First-principles data

r²SCAN+rVV10 gives SrGa2I4 (space group Cmcm) an E_f of -0.94 eV per atom.
r2SCAN gives CsTaB2O6 (space group Amm2) a magnetic moment of 0.00 μB/atom.
derived from HSE06 and from r²SCAN's bands with HSE06's correction to the gap (with spin-orbit coupling) gives Zn₂GeS₄ (space group I4̄) (temperature: 300, carriers: holes, doping: 19) a computed band gap including spin-orbit coupling of 3.08 eV.
r²SCAN+rVV10 predicts that Y6B7F6 (space group Amm2) has a lowest plasma energy Ep over electric-field directions of 0.77 eV, a total solar absorptance of a smooth, flat surface of 60 %, a −ε′/ε″ (633 nm) of 0.00, a reflectance at 633 nm of 23 %, a light transmittance τv of a layer of thickness 10 nm under daylight illumination of 65 % and a ΔR between polarizations at 633 nm of 8 points.
r2SCAN predicts that Pb₂OF₂ (space group Cmme) has an E_f of -1.99 eV per atom.
r²SCAN+rVV10 predicts that PdSeS (space group P21) has a crystallographic density Dx of 5.85 g cm⁻³, a ΔE vs. competing phases of 17 meV atom⁻¹ and a cohesive energy of 3.72 eV per atom.
r2SCAN predicts that the lanthanum osmium germanide LaOsGe₃ (space group I4mm) has a ρph(300 K) along the best-conducting direction (r2SCAN) of 23.11 μΩ cm.
r2SCAN predicts that CsNbO₂F₂ (space group Amm2) has a magnetic moment of 0.00 μB/atom.